DFT-r2SCAN run on tetragonal magnesium dioxide (I4/mcm) finished: crystal density = 3.62 g/cm³, energy relative to competing phases = 343 meV atom⁻¹, crystal binding energy relative to isolated atoms = 4.11 eV per atom [measured: MgO2 (Pa-3): density = 3.3 g/cm³, cohesive energy = 303.6 kcal/mol (single crystal, atomization enthalpy at 298.15 K)]
DFT-r2SCAN run on tetragonal GaPd5I2 (I4/mmm) finished: crystal density = 8.31 g/cm³, energy relative to competing phases = 10 meV atom⁻¹, crystal binding energy relative to isolated atoms = 3.59 eV per atom, density of states at the Fermi level = 0.25 per eV per atom
DFT-r2SCAN run on inverse Heusler CoFe2Si (F-43m) finished: crystal density = 7.65 g/cm³, energy relative to competing phases = 13 meV atom⁻¹, crystal binding energy relative to isolated atoms = 5.00 eV per atom, density of states at the Fermi level = 0.56 per eV per atom
DFT-r2SCAN run on LiPa2Os4Sn (P4/mmm) finished: crystal density = 15.53 g/cm³, energy relative to competing phases = 349 meV atom⁻¹, crystal binding energy relative to isolated atoms = 6.26 eV per atom, density of states at the Fermi level = 0.508 per eV per atom